Formula; Symmetry; Method; Result
monoclinic CeNa3S6Zr2; C2/m; DFT-HSE06; computed band gap Eg 0.00 eV
orthorhombic Nb2SnZr; Cmcm; DFT-r2SCAN; bulk resistivity times mean free path along the axis where the product is largest 25.8 ×10⁻¹⁶ Ω m²
DyTaO4; P2/c; DFT-r2SCAN; formation energy -3.59 eV per atom
trigonal K3NpO9U2; P-3m1; DFT-r2SCAN; magnetization M 0.00 Bohr magnetons per atom
tetragonal B2Hf2NbRu5; P4/mbm; DFT-r2SCAN; "B 2p electron count per atom (filled states) 2.4; occupied B 2p band centre relative to EF -4.13 eV"
orthorhombic potassium aurate; Cmcm; DFT-r2SCAN; "effective hole mass along the crystallographic c axis 1.1 mₑ; hole effective mass along the b axis 6.5 mₑ; effective mass of holes in the a direction 27 mₑ"
triclinic C18H18ClNO; P-1; r2SCAN+rVV10; formation energy -0.10 eV per atom
orthorhombic zirconium titanate; P21212; r2SCAN shifted to the HSE06 gap; "photon energy at which the direct absorption coefficient reaches 1 μm⁻¹ 4.36 eV; computed blueshift of the absorption onset from the bandgap 0.01 eV; photon energy at which the direct absorption coefficient reaches 10 μm⁻¹ 4.65 eV; optical absorption coefficient for vertical transitions at a wavelength of 589 nm 0.00 per μm; η_max of an ideal 0.5 μm thick solar cell (direct transitions only) 0.0 %"
PrAuBi2; P4/nmm; r2SCAN+rVV10; density of states at the Fermi level 0.34 per eV per atom
triclinic C16H16N4OS; P-1; r2SCAN+rVV10; "mean net atomic charge of C from Bader analysis 0.23 e; mean net atomic charge of H from Bader analysis 0.12 e; mean net atomic charge of O from Bader analysis -1.17 e; mean net atomic charge of N from Bader analysis -1.05 e; mean net atomic charge of S from Bader analysis -0.06 e"
rhombohedral vanadium(II) bromide; R-3m; r2SCAN+U+rVV10 shifted to the HSE06 gap; "photon energy at which the direct absorption coefficient reaches 1 μm⁻¹ 4.18 eV; computed blueshift of the absorption onset from the bandgap 0.17 eV; photon energy at which the direct absorption coefficient reaches 10 μm⁻¹ 5.38 eV; optical absorption coefficient for vertical transitions at a wavelength of 589 nm 0.00 per μm; η_max of an ideal 0.5 μm thick solar cell (direct transitions only) 0.0 %"
orthorhombic AlAuPd4; Cmmm; DFT-r2SCAN; "dNN(Pd–Al) 2.70 Å; dNN(Pd–Au) 2.71 Å"